We ran r2SCAN on AgBiO₃ (C2/m) and found that its real part ε1 of the complex permittivity for 633 nm light is 5.3 and its imaginary relative permittivity (2nk) at 633 nm is 4.1.

We ran r2SCAN on Mo₃Cr₂MnB₄ (Amm2) and found that its Bader partial charge averaged over Mo sites is 0.68 e, its Bader partial charge averaged over Cr sites is 0.57 e, its Bader partial charge averaged over Mn sites is 0.72 e and its Bader partial charge averaged over B sites is -0.98 e.

When Ti₃Sn₂O₁₀ (Cmm2) is calculated with r2SCAN, the E_hull is 36 meV atom⁻¹, the cohesive energy of the solid is 5.97 eV per atom, the ρ_calc is 5.40 g/cm^3 and the formation energy per atom including spin-orbit coupling is -2.704 eV per atom.

When Ga₂(HPO₃)₃ (P6₃/m) is calculated with r2SCAN, the n(P 3p) per atom summed over filled states is 1.5, the mean energy of the filled phosphorus 3p states measured from the valence band edge is -4.90 eV, the n(O 2p) per atom summed over filled states is 5.0 and the mean energy of the filled oxygen 2p states measured from the valence band edge is -2.39 eV.

When TaMnSi (Amm2) is calculated with r2SCAN, the Fermi-level DOS projected onto Ta 5d orbitals (per eV per Ta atom) is 0.55, the Fermi-level DOS projected onto Mn 3d orbitals (per eV per Mn atom) is 0.74 and the Fermi-level DOS projected onto Si 3p orbitals (per eV per Si atom) is 0.12.

When ordered SrHf₀.₅Ti₀.₅O₃ (Fm3̄m) is calculated with r2SCAN, the mean Sr Bader volume is 16.4 Å3, the mean Hf Bader volume is 9.5 Å3, the mean Ti Bader volume is 6.6 Å3 and the mean O Bader volume is 13.4 Å3.

When TlSe-type TlInSe₂ is calculated with r2SCAN+rVV10, the bulk/shear modulus ratio is 1.96, the longitudinal sound velocity is 2.75 km/s, the transverse wave speed cT is 1.52 km/s, the mean sound speed is 1.69 km/s, the Debye characteristic temperature is 166 K and the minimum lattice thermal conductivity κ_min is 0.35 W m⁻¹ K⁻¹.

We ran r2SCAN+rVV10 on CuC5O2N2H3Br (Pmc21) and found that its CIELAB lightness is 40, its a* value is 0.00, its yellowness (b*) is 3 and its C* value in CIELAB color space is 3.

When Y₃MgIr₂PdZn₂ (Amm2) is calculated with r2SCAN, the principal component of the electric field gradient at the magnesium site is -0.71 ×10²¹ V/m², the electric field gradient asymmetry η at the magnesium nucleus is 0.51, the size of the Mg NMR quadrupolar coupling CQ is 3.40 MHz, the highest-frequency Mg NQR line is 0.976 MHz, the principal component of the electric field gradient at the palladium site is 6.49 ×10²¹ V/m² and the electric field gradient asymmetry η at the palladium nucleus is 0.95.

When NaAlGe (P4/nmm) is calculated with r2SCAN, the bulk/shear modulus ratio is 1.57, the longitudinal sound velocity is 4.91 km/s, the transverse wave speed cT is 2.88 km/s, the mean sound speed is 3.19 km/s, the Debye characteristic temperature is 344 K and the minimum lattice thermal conductivity κ_min is 0.78 W m⁻¹ K⁻¹.

We ran HSE06 on Sc₃TiO₆ (P1̄) and found that its computed minimum direct band gap is 2.38 eV.

We ran r2SCAN+U on SrCrF₄ (C2/c) and found that its C11 is 145 GPa, its C12 is 31.5 GPa, its C13 is 36.5 GPa, its C22 is 82.7 GPa, its C23 is 39.4 GPa and its C33 is 70.5 GPa.

When La₂PtSi₂ (C2/m) is calculated with r2SCAN, the Fermi-level DOS projected onto La 5d orbitals (per eV per La atom) is 0.85, the Fermi-level DOS projected onto La 4f orbitals (per eV per La atom) is 0.086, the Fermi-level DOS projected onto Pt 5d orbitals (per eV per Pt atom) is 0.24 and the Fermi-level DOS projected onto Si 3p orbitals (per eV per Si atom) is 0.28.

We ran r2SCAN on CaPd₆Pt₆ (Immm) and found that its ħω_p (intraband, unscreened) is 4.06 eV, its minimum unscreened ħω_p over polarizations is 3.68 eV, its lowest volume plasmon energy Ep is 7.74 eV, its localised surface plasmon Q factor (−ε1/ε2) for 633 nm light is 0.72, its solar-weighted absorptance of an optically thick sample is 28 % and its visible light transmittance of a 10 nm film is 24 %.

We ran r2SCAN+U on CsLuNiO₃ (Cmcm) and found that its mean Cs Bader volume is 33.4 Å3, its mean Lu Bader volume is 12.1 Å3, its mean Ni Bader volume is 11.1 Å3 and its mean O Bader volume is 16.1 Å3.

We ran r2SCAN+rVV10 on Cs4Ce3NdS8 (R-3m) and found that its V/N is 31.3 Å³ per atom.